BLYP gives Bi1 Ca4 Cl1 Te2 (No. 139) (remark: doubtful) an electron band mass of 0.41 m0. DD-RSH-CAM predicts that Ga2 Se1 Si1 (No. 122) has a computed smallest valence-to-conduction band gap at the same k-point of 1.844 eV. HSE06 hybrid DFT gives As2 La2 O2 Pd1 Zn1 (No. 115) ((110)-plane biaxial strain: +2.4%, cell clamped out of plane) a computed band gap of 0.00 eV. HSE06 hybrid DFT predicts that Mo5 Ta1 (No. 65) has a mean density of states in a window of roughly ±0.2 eV centred on EF of 0.401 states/eV per atom.